First-principles data

r²SCAN run on bare Si(100)-p(2×2) surface with asymmetric dimers, one impact of a neutral 25 eV Ar atom, incident at 75° from the normal, on a line that passes 1.56 Å from Si at the top and 1.55 Å from Si 0.7 Å below the top, slab at 0 K, at the moment of the greatest force on the projectile (remark: not checked against measurements; one trajectory, not a mean) finished: potential energy with respect to the substrate at rest and the projectile at infinite separation = 2.98 eV